First-principles data

When RaSr2Bi2 (Pnma) is calculated with hybrid DFT (HSE06), the calculated least direct gap is 0.47 eV.
When Fr3Sb2Cl9 (R3m) is calculated with hybrid DFT (HSE06), the calculated least direct gap is 3.96 eV.
When CdSc2S4 thiospinel is calculated with HSEsol, the calculated least direct gap is 1.83 eV, the density is 3.61 g/cm³ and the energy above competing phases is -21 meV/atom. Experiment gives it an optical gap of 2.3 eV (spinel, optical absorption).
When rhombohedral Ba2 Cd1 O2 S1 (R3m) is calculated with hybrid DFT (HSE06), the calculated least direct gap is 3.11 eV.
We ran HSEsol on trigonal Cl2 S2 Ti1 Zn1 (P-3m1) and found that its calculated least direct gap is 1.18 eV and its density is 3.26 g/cm³.
When monoclinic Be1 Eu1 O5 Sb1 (C2/c) is calculated with DFT (r2SCAN), the calculated least direct gap is 0.65 eV.
We ran hybrid DFT (HSE06) on orthorhombic Bi1 Cs3 H1 Rb1 (Cmc2_1) and found that its calculated least direct gap is 1.29 eV.
We ran hybrid DFT (HSE06) on monoclinic Cs1 In1 P2 (P2_1) and found that its calculated least direct gap is 2.48 eV.
When hexagonal Sc2(SeO3)3 (scandium selenite) (P6_3/m) is calculated with hybrid DFT (HSE06), the calculated least direct gap is 5.80 eV, the density is 3.37 g/cm³ and the energy above competing phases is -52 meV/atom.
We ran hybrid DFT (HSE06) on orthorhombic Br1 Cs1 Cu2 I2 (Cmcm) and found that its calculated least direct gap is 3.18 eV.
When triclinic K1 Sb1 Se3 (P-1) is calculated with hybrid DFT (HSE06), the calculated least direct gap is 1.58 eV.
We ran optB86b-vdW on monoclinic F1 N1 O2 Si2 (P2_1) and found that its calculated least direct gap is 5.21 eV.